DFT (r2SCAN) run on V2Hf3O8 in No. 10 finished: volume = 12 Å³/atom
r2SCAN+U run on Ni10Si3O16 in No. 166 finished: volume = 9 Å³/atom
hybrid DFT (HSE06) run on AlV2O4 in I-4m2 finished: magnetic moment = 0.0 μB/atom
r2SCAN+U run on Ni2O(PO4) in I41/amd finished: lead of the best altermagnetic order over the best other = -19.7 meV per magnetic atom
r2SCAN+rVV10 run on HfSr2S4 in No. 55 finished: bulk modulus = 60 GPa
DFT (r2SCAN) run on Mn2Ni3Si3 in P21/m, no spin finished: volume = 11 Å³/atom
DFT (r2SCAN) run on Os3MoTi4 in No. 229 finished: formation energy = -0.6 eV/atom
DFT (r2SCAN) run on Pt3RhO5 in Pm (remark: the magnetic order is undecided) finished: largest atomic moment = 0.65 μB, magnetisation = 0.01 T, size of the spin polarisation at Fermi level = 6 %, lead of parallel spins over the best other order = -6 meV per magnetic atom
DFT (r2SCAN) run on AlIrTaLi in No. 216 finished: magnetic moment = 0.0 μB/atom
DFT (r2SCAN) run on ordered Ga1.5Al0.5O3 in No. 2 finished: volume = 10 Å³/atom
DFT (r2SCAN) run on Ga2Co3Ge in No. 65 finished: shear modulus = 79 GPa, Young's modulus = 208 GPa
DFT (r2SCAN) run on GaNb4C3 in No. 194 finished: magnetic moment = 0.0 μB/atom
r2SCAN+rVV10 run on (11-21)-oriented Cd3Sb2S surface in No. 187 (remark: perhaps lowered by a distortion) finished: surface energy = 0.4 J/m2
HSE06+D3 run on C24H20O2N8S16 in No. 2 finished: formation energy = 0.1 eV/atom
DFT (r2SCAN) run on Al2Fe4O9 in No. 165 finished: density = 4.90 g/cm³, energy above competing phases = 41 meV/atom, cohesive energy = 5.61 eV/atom
DFT (r2SCAN) run on CrAg2Si in No. 99 finished: magnetic moment = 0.1 μB/atom
r2SCAN+rVV10 run on KTcAs in P4/nmm (remark: the magnetic order is undecided) finished: magnetic moment = 0.0 μB/atom
DFT (r2SCAN) run on PdFeSi in No. 62 finished: largest atomic moment = 2.32 μB, magnetisation = 0.00 T, size of the spin polarisation at Fermi level = 0.00 %, lead of parallel spins over the best other order = -17 meV per magnetic atom
r2SCAN+U run on 3R-cuprous chromite finished: bulk modulus = 170 GPa [experiment: bulk modulus 156 GPa (delafossite, powder, 298 K, 3rd-order Birch-Murnaghan fit, high-pressure XRD)]
r2SCAN+rVV10 run on Bi4As2S3 in No. 164 finished: magnetic moment = 0.0 μB/atom
r2SCAN+U run on InPtFeO5 in No. 4 finished: volume = 11 Å³/atom
DFT (r2SCAN) run on AlRu3Fe2 in No. 123 finished: shear modulus = 126 GPa, Young's modulus = 321 GPa
r2SCAN+U run on SrLaFeTcO6 in P4/mmm finished: formation energy = -2.6 eV/atom
DFT (r2SCAN) run on Co2Rh in I4/mmm finished: density = 10.00 g/cm³, energy above competing phases = 9 meV/atom, cohesive energy = 4.98 eV/atom, states at Fermi level = 0.82 per eV per atom